Calculated properties

According to r2SCAN, neutral Cr on the Ga site in CrGaRh6 in P4/mmm, No. 123 (32-atom cell) has a density of states within about 0.4 eV of the Fermi energy of 0.918 states/eV per atom, a spin polarisation near the Fermi level of 24.08 %, a total spin magnetic moment of the cell of 6.657 Bohr magnetons and a largest on-site spin moment of 2.700 Bohr magnetons. According to HSE06, AgPt7 in Fm-3m, No. 225 has a density of states within about 0.4 eV of the Fermi energy of 0.917 states/eV per atom. According to r2SCAN, Hf on the W site (site 2 of 7) in NbTa4W11 in P-4m2, No. 115 (9.09% Hf) has a density of states within about 0.4 eV of the Fermi energy of 0.615 states/eV per atom. According to r2SCAN-L, AgAu5Pd2 in Pbam, No. 55 has a density of states within about 0.4 eV of the Fermi energy of 0.332 states/eV per atom.